Simulation summary

Al2GeSiO7 in Cm / rev-vdW-DF2 (remark: doubtful) / harmonic average of the effective mass of holes over crystal directions: 1.932 m₀
FePI in Pmn21 / PBEsol / lattice parameter a: 3.543 Å / unit-cell parameter c: 5.860 Å / density: 6.697 g/cm^3 / average nearest-neighbor distance ⟨dNN⟩: 2.352 Å
rutile-type IrO2 / PET-OMat-S (machine-learned potential) / minimum optical phonon frequency ω_min at the Γ point (imaginary modes negative): 166.5 1/cm
MnSb in Cmcm / LAK / net magnetization: 0.0 Bohr magnetons per atom; vs experiment: MnSb (P63/mmc): saturation moment per atom 1.75 μB (0 K)